DFT results

bare W(110), reaction [S]* + Ta(NMe2)5 → NMe2* + [S]Ta(NMe2)4 (Ta(NMe2)5 = pentakis(dimethylamido)tantalum) at a full inhibitor layer of butanethiol (bound by BuSH → C4H9* + S* + ½ H2; 2.7 per nm²), 1.48 nm² cell
functional: r²SCAN+rVV10
reacting Ta-S distance at the transition state: 3.81 Å
reacting Ta-N distance at the transition state: 2.66 Å
reacting N-W distance at the transition state: 2.41 Å